Simulation summary

We ran r2SCAN+D3(BJ) on Sr replacing Ca (6-fold site) in RuLaCa2O6 [Pc, no. 7] (site fraction 1/8) (remark: not the ground state; doubtful: it includes the strain energy of another functional's geometry) and found that its substitution energy E_sub is 1.0 eV.
When Hf replacing Ta in MoW2Ta [P4/mmm, no. 123] (site fraction 1/8) is calculated with vdW-DF2 (remark: doubtful: it includes the strain energy of another functional's geometry), the substitution energy E_sub is 0.3 eV.
We ran PBEsol on C replacing N in Zr4PN2 [Cmcm, no. 63] (site fraction 1/8) and found that its substitution energy E_sub is 1.7 eV.
We ran PBEsol on Pb substituting for Sb in RhSbSe [P213] (1 in 16) and found that its substitution energy E_sub is 1.2 eV.
We ran MACE-MPA-0 (machine-learned potential) on Cu substituting for Ni (site 2 of 3) in Y2Ni4ZnAs3 [C222] (1 in 12) and found that its substitution energy E_sub is 0.5 eV.
When I replacing Se in B4 magnesium selenide (site fraction 1/36) is calculated with vdW-DF-C09 (remark: doubtful: it includes the strain energy of another functional's geometry), the substitution energy E_sub is 1.7 eV.
When Sn replacing Ir in IrMgNaH6 [F-43m, no. 216] (site fraction 1/4) is calculated with PBEsol, the substitution energy E_sub is 6.3 eV.
We ran PBEsol+SOC on Y replacing Sc (site 1 of 4) in In2ZrSc9 [P4/mmm, no. 123] (site fraction 1/18) and found that its substitution energy E_sub is 0.3 eV.